Q: What does scalar-relativistic r²SCAN give for an isolated neutral K–Re atom pair (lowest electronic state found, unrestricted calculation)?
A: The ⟨S²⟩(R = 0.7 Å) is 0.00, the ⟨S²⟩(R = 0.8 Å) is 0.00, the ⟨S²⟩(R = 0.9 Å) is 2.01, the ⟨S²⟩(R = 1 Å) is 2.01, the ⟨S²⟩(R = 1.1 Å) is 2.01 and the ⟨S²⟩(R = 1.2 Å) is 2.01.

Task: estimate the optB88-vdW//rev-vdW-DF2 result for the surface reaction Al(CH$_{3}$)$_{2}$Cl* + TiBr$_{4}$* → Al(CH$_{3}$)$_{2}$BrCl* + TiBr$_{3}$* on the Al-terminated γ-TiAl(110) surface (remark: the same calculation in rev-vdW-DF2 missed its lab check; the program warned about an electronic state; close to its periodic image, so may depend on the cell's size; only an estimate, as no saddle converged; further bonds break past the saddle).
Answer: ΔE‡ from the separately adsorbed reactants 1.04 eV

Q: What does HSE give for F interstitial in amorphous In-Ga-Zn-O (In:Ga:Zn = 1:4:1) (site where it relaxes to a fluoride ion in the -1 charge state, F coordinated to Ga (1.91 Å) and In (2.20 Å), Fermi level at the CBM, relative to ½F$_{2}$) (remark: a learned potential made the glass; not checked against measurements; one site in one model)?
A: The E$_{form}$, charge state -1 is -2.86 eV.

Task: estimate the B2GP-PLYP-D3(BJ)//ωB97X-D3(BJ) result for the gas-phase electron-impact dissociative ionization e + PH$_{2}$F → PHF⁺ + H + 2e (remark: not checked against measurements).
Answer: E$_{th}$ (thermochemical, 0 K) 12.58 eV

Task: estimate the B3LYP-D4/C-PCM result for the second transition state in the aqueous cleavage of the Si-H bond of Si(GeH3)(SiH3)2-H (a cluster model of SiGe) by F⁻ (3 further explicit waters, etchant at 1 mol/L, associative path; at this point: Si-H breaks and H transfer).
Answer: length of the Si–H bond to the leaving group 2.168 Å and imag. freq. (abs. value) 141 cm⁻¹

Task: estimate the RPBE//rev-vdW-DF2 result for the reaction CH3CHCH* → CH3CCH* + H* on Ru(10-11) (remark: not checked against measurements).
Answer: energy of reaction with all species adsorbed separately -0.50 eV

Task: estimate the a collision-limit estimate on CCSD(T)//PBE0-D3(BJ) result for the gas-phase reaction PdCl2 → PdCl + Cl (remark: not checked against measurements; spin-orbit coupling is treated only roughly; a large T1 diagnostic).
Answer: upper-limit estimate of log10(k$_{∞}$ / s⁻¹) at T = 200 °C -6.0, upper-limit estimate of log10(k$_{∞}$ / s⁻¹) at T = 300 °C -2.0 and upper-limit estimate of log10(k$_{∞}$ / s⁻¹) at T = 400 °C 0.7

Q: What does r²SCAN+rVV10//rev-vdW-DF2 give for WO$_{2}$I$_{2}$* on W(110) (remark: the same calculation in rev-vdW-DF2 missed its lab check on binding energies; some starts fell apart, so it may be short-lived)?
A: The harmonic Gibbs free energy of adsorption at 10 Pa and 200 °C is -4.56 eV, the harmonic Gibbs free energy of adsorption at 10 Pa and 300 °C is -4.26 eV and the harmonic Gibbs free energy of adsorption at 10 Pa and 400 °C is -3.97 eV.

Task: estimate the HSE06 ΔSCF on r²SCAN geometries result for an O atom (neighbours Ga at 1.80 Å (which has 4 O), Zn at 1.94 Å (4 O), In at 2.12 Å (5 O); 2.45 Å from the defect) at interstitial H (charge -1; as H on metal; nearest metals Ga at 1.6 Å, Ga at 2.1 Å, Ga at 3.1 Å, In at 3.2 Å and In at 3.2 Å) in a-InGaZnO (In:Ga:Zn = 3:1:1) (remark: not checked against measurements; a learned potential made the glass; usually not the lowest form at this charge; without the cell's charged background, about 0.2 eV higher per unit of positive charge).
Answer: core-electron binding energy shift ΔCEBE of O 1s from the O mean in the defect-free film -0.47 eV

Q: What does transition-state theory on PBE0-D3(BJ) give for the gas-phase reaction InMe3 + HF → InMe2F + CH4 (remark: not checked against measurements; the barrier from the reactants' complex may be much higher)?
A: The common logarithm of the pseudo-unimolecular rate constant in s⁻¹ at 200 °C with the co-reactant at 100 Pa is 3.6, the common logarithm of the pseudo-unimolecular rate constant in s⁻¹ at 300 °C with the co-reactant at 100 Pa is 3.6 and the common logarithm of the pseudo-unimolecular rate constant in s⁻¹ at 400 °C with the co-reactant at 100 Pa is 3.5.

Task: estimate the ωB97M-V//ωB97X-D3(BJ) result for the gas-phase dissociative electron attachment e⁻ + ZnCl(OSiH3) → Zn(OSiH3)⁻ + Cl (remark: not checked against measurements).
Answer: E$_{th}$ (thermochemical, 0 K) 2.36 eV

Task: estimate the scalar-relativistic r²SCAN result for an isolated pair of neutral Si and Cu atoms (lowest electronic state found, spin-unrestricted).
Answer: ⟨S²⟩(R = 1.1 Å) 3.76, ⟨S²⟩(R = 1.2 Å) 3.76, ⟨S²⟩(R = 1.3 Å) 3.76, ⟨S²⟩(R = 1.4 Å) 3.76, ⟨S²⟩(R = 1.5 Å) 0.76 and ⟨S²⟩(R = 1.6 Å) 0.76

Task: estimate the HSE06 on r²SCAN geometries result for an O atom (bonded to 2 Ga and 1 Zn; 3.75 Å from the defect) at interstitial H (charge +1; as a hydroxyl; nearest metals Ga at 2.4 Å, Ga at 2.4 Å, Ga at 2.7 Å, Ga at 2.8 Å and Ga at 3.2 Å) in a-InGaZnO (In:Ga:Zn = 1:2:1) (remark: such values missed their lab check; a learned potential made the glass; includes a lasting rearrangement of the glass).
Answer: ¹⁷O quadrupolar coupling constant C_Q 3.01 MHz

Task: estimate the optB86b-vdW on r²SCAN geometries result for vacancy-mediated migration of Al in TiB$_{2}$ (P6/mmm, hexagonal) (Ti-substitutional, in a pair with V_Ti, rich limits at Δμ$_{i}$ = 0 or zero vacancy formation energy, whichever is reached first, without other compounds) (remark: the same calculation in r2SCAN missed its lab check; may not be converged with the cell's size; diffusion in real samples may be far faster).
Answer: diffusion activation energy at the equilibrium vacancy concentration under Ti-rich conditions 10.75 eV and diffusion activation energy at the equilibrium vacancy concentration under B-rich conditions 7.46 eV

Task: estimate the r²SCAN on r²SCAN+rVV10 geometries result for a C atom (bonded to 2 N, and to Si of the surface) of intact adsorbed 1,3-dimethylimidazol-2-ylidene on Si0.5Ge0.5(100)-(2×1), with one H on each dimer atom (coverage 0.82 per nm²) (remark: one random arrangement of the alloy; at best metastable, as a reacted form is lower; a bond of the surface opens).
Answer: Bader atomic charge q(C) in the electronic ground state 0.51 e

Task: estimate the ωB97X-D3(BJ) result for gaseous Hf(OSiCl(OSiH3)2)CpCl2.
Answer: μ 3.09 D

Q: What does transition-state theory on optB88-vdW//r²SCAN+rVV10 give for the reaction SiMe3(NHSiMe3) → hmds* + H* (by N-H scission, with the H going to the surface's N; SiMe3(NHSiMe3) = hexamethyldisilazane) on bare (100) face of TiN (surface cell area 1.16 nm², p = 10 Pa) (remark: r2SCAN+rVV10 missed its lab check on sticking probabilities; the product can fall back, so it assumes a further step that takes 1 s; with estimated vibrations)?
A: The log₁₀ of the net reaction rate per surface site (s⁻¹) at 150 °C, side reactions ignored is -10.1, the log₁₀ of the net reaction rate per surface site (s⁻¹) at 250 °C, side reactions ignored is -10.8, the log₁₀ of the net reaction rate per surface site (s⁻¹) at 350 °C, side reactions ignored is -11.2 and the log₁₀ of the net reaction rate per surface site (s⁻¹) at 450 °C, side reactions ignored is -11.5.

Task: estimate the r²SCAN on HSE06 geometries result for a Zn-site vacancy ($\mathrm{V_{Zn}}$) in ZnO (charge 0, spin 1, about Cs symmetry, nucleus: O with 4 Zn at 1.95 to 1.99 Å, 3.02 Å from the atom with the most spin, mean of 2 alike) (remark: in a test radical the isotropic part was over 25% off the all-electron value).
Answer: isotropic hyperfine interaction with the oxygen-17 nucleus -2.44 MHz and ¹⁷O dipolar hyperfine coupling T (A∥ = a$_{iso}$ + 2T) -3.82 MHz

Q: What does HISS give for H interstitial in amorphous In-Ga-Zn-O (In:Ga:Zn = 3:2:1) (174-atom cell, configuration 4, Fermi energy at the conduction band edge, ½H$_{2}$ reference) (remark: a learned potential made the glass; the activation energy is too high, to judge by measurements)?
A: The formation plus migration energy for long-range diffusion, from the lowest-energy site, charge state +1 is 0.50 eV.

Task: estimate the PW6B95-D3(BJ)//ωB97X-D3(BJ) result for the gas-phase reaction Ru(C2H5)Cp(CO)2 + Si(OH)(OSiH3)3 → RuCp(OH)(CO)2 + Si(OSiH3)3(CH2CH3) (second reactant: a molecular model of a lone silanol; surface modeled: silica) (remark: not checked against measurements).
Answer: enthalpic barrier at 298 K from infinitely separated reactants along the singlet reaction path 212.9 kJ/mol

Task: estimate the ωB97M-V//ωB97X-D3(BJ) result for gaseous NH2CH2CH2 (remark: not checked against measurements).
Answer: first adiabatic ionization energy (cation relaxes to a rearranged structure) 5.17 eV

Task: estimate the r²SCAN result for a Si dangling bond (backed by three Si, a centre of the Pb family) with added OH near the interface of Si4O5N2 on Si(001) (0.9 Å into the Si from interface 1) (remark: one site in one model; shallow levels aren't counted; a lower structure may be missing).
Answer: defect charge stable across the Si bandgap 0.00 e

Q: What does LDA give for perovskite SrTiO3 with 4 Ca for Sr in 8 formula units (one quasi-random cell, (001) film at +1% biaxial strain, space group Pm, pseudocubic axes a ≤ b) (remark: not checked against measurements; the perovskite cell's tilts and polarity may come from its cation order; for one orientation of the dopants)?
A: The avg. ∠M–X–M (X = anion linking MX₆ octahedra) is 159.9 degrees.

Q: What does transition-state theory on rev-vdW-DF2//r²SCAN+rVV10 (no better than guessing on published processes) give for the initial uptake of bis(ethylcyclopentadienyl)ruthenium after the inhibitor aniline (100 Pa; a full layer wherever it stays) on OH-terminated Cu$_{2}$O(100) (5.6 bridging groups per nm², a model for native Cu oxide) relative to methyl-terminated amorphous SiO$_{2}$ (2.8 Si-CH$_{3}$ and 1.4 OH per nm², a model for SiOCH) (precursor pressure of 10 Pa) (remark: this method missed its lab check on sticking probabilities; first steps on ideal surfaces, not a film's selectivity; one patch of a glass that a learned potential made; the limits are for a further step that takes 1 s or no time; the slab may have a lower form; this approach missed its lab check on selectivity; uptake on SiOCH is rough; uptake on oxidised Cu is rough)?
A: The log₁₀ of uptake rate on oxidized Cu over SiOCH (lower limit, 150 °C) is -19.0 and the log10 of the oxidized-Cu/SiOCH uptake rate ratio, upper limit, at 150 °C is -16.0.